Q: What does r2SCAN+U give for BaCoTeO6 (C2)?
A: The formation energy from the elements is -1.70 eV per atom.